Within HSE06-D3(BJ)//r2SCAN+rVV10 with a ωB97M-V cluster correction, the etch step (*Si)2(*SiH)Si• + Br2(g) → (*Si)2(*SiH)SiBr + Br(g) (the dangling bond taking Br from Br2) on Si(100)-2×1 with the dangling bond of every dimer atom saturated by one H (in-plane cell area of 1.18 nm²) (remark: not checked against measurements; its electronic state is in doubt; without the halogen atom's spin-orbit coupling) is found to have a ΔE_rxn from isolated reactants to adsorbed products (before desorption) of -2.08 eV.
H₂* dissociation to 2 H* on CoAl(110) (Al/Co termination, 7.7 CH₃/nm² precoverage) (A = 0.91 nm²) was studied in rev-vdW-DF2 (remark: not checked against measurements; it may split as it lands), where its reaction energy for separately adsorbed reactants and products equals -0.86 eV.
The reaction SiH3* → SiH2* + H* (decomposition of an adsorbed fragment; the group's H moves to a surface C atom that is two bonds from its site) at two neighbouring top atoms (C-SiH3 and bare C) on otherwise H-terminated diamond(111) (simulation cell of area 0.88 nm²) was studied in HSE06-D3(BJ)//r2SCAN+rVV10 (remark: not checked against measurements), where its ΔE_rxn equals -0.51 eV.
The etch step (*Ge)2(*GeH)Ge• + Cl2(g) → (*Ge)2(*GeH)GeCl + Cl(g) (the dangling bond taking Cl from Cl2) on Ge(100)-(2×1), with one H on each dimer atom (1.28 nm² cell) was studied in r2SCAN+rVV10 (remark: not checked against measurements; other bonds change too; without the halogen atom's spin-orbit coupling), where its overall reaction energy (isolated reactants to isolated products) equals -1.22 eV and its ΔE_rxn from isolated reactants to adsorbed products (before desorption) equals -2.86 eV.
the reaction CH₃CH₂OH* + Cl* → CH₃CH₂O* + HCl* on Ru(0001) precovered with 5.9 Cl per nm² (A = 1.02 nm²) was studied in optB88-vdW//rev-vdW-DF2 (remark: not checked against measurements), where its reaction energy for separately adsorbed reactants and products equals 1.01 eV.
Within rev-vdW-DF2, the reaction CHC(CF3)O* + O* → CC(CF3)O* + OH* on Ir(100) (remark: not checked against measurements) is found to have a reaction energy for separately adsorbed reactants and products of 0.22 eV.
The reaction O-SiH(NMe2)2* + H2O → O-SiH(NMe2)(OH)* + HNMe2 (co-reactant's ligand exchange; following O-H* + SiH(NMe2)3 → O-SiH(NMe2)2* + HNMe2; the grafted Si is bonded to one O of the surface) on hydroxylated m-HfO₂(1̄11) surface with 2.3 nm⁻² terminal and 2.3 nm⁻² bridging OH (simulation cell of area 1.31 nm²) was studied in RPBE//r2SCAN+rVV10 (remark: not checked against measurements; the by-product is still bonded), where its E(adsorbed products before desorption) − E(separated reactants) equals 0.12 eV.
the reaction cyclo[C(CH3)CH2CH2CHCH]* → MeCpH* + H* on Si-terminated ZrSi2(021) (axes c < a < b) (MeCpH: 1-methylcyclopentadiene) was studied in RPBE//rev-vdW-DF2 (remark: not checked against measurements), where its reaction energy for separately adsorbed reactants and products equals 0.24 eV.